* wurtzite GaN [P63mc], Mn on Ga's site next to interstitial Be, charge +2, spin 2, about Cs symmetry, nucleus: Ga with 4 N at 1.92 to 1.95 Å, 3.24 Å from the atom with the most spin, mean of 2 alike: HSE06 (remark: the isotropic part lacks core polarization) isotropic ⁶⁹Ga hyperfine coupling a 15.5 MHz, axial ⁶⁹Ga hyperfine coupling b (A∥ = a + 2b) 1.10 MHz